Computed values

HfPtNiIn, (110) slab, ~9 Å thick, outermost In replaced by Sn / rMS-RPBEl / work function φ 4.12 eV
MgScNi (10-10) [P-62m], 18.2-Å-thick slab / optPBE-vdW / work function φ 3.50 eV
Pd7Ni5, (100) film, about 11 Å thick / r2SCAN / work function φ 4.87 eV
Ta2NbWC4 (110) [P4mm], 11.1-Å-thick slab / v2-sregTM / work function φ 3.85 eV
Fe5Sn (10-10) [P-3m1], 3.5-Å-thick slab / PBEsol / work function φ 3.99 eV
Ta2WMo8 (001) [C2/m], 6.8-Å-thick slab / PBEsol / work function φ 3.86 eV
Ti3WRu4 [R-3m], (11-20) surface, 6.5 Å film / r2SCAN / work function φ 4.66 eV
AuZn5 [P21/m], (010) surface, 16.0 Å film / r2SCAN / work function φ 4.18 eV
hexagonal NbSi2 (0001), 8.8-Å-thick slab / LDA / work function φ 4.24 eV; vs measured: NbSi2 (P6222): work function = 4.19 eV (298 K)
SrY4Se5 [C2/m], (110) surface, 7.7 Å film / BEEF-vdW / work function φ 3.57 eV
delafossite AgAlO2 (10-10) [R-3m], 6.7-Å-thick slab / r²SCAN+rVV10 / work function φ 5.45 eV
TaNiGa [P-62m], (10-10) surface, 10.9 Å film / r2SCAN / work function φ 4.29 eV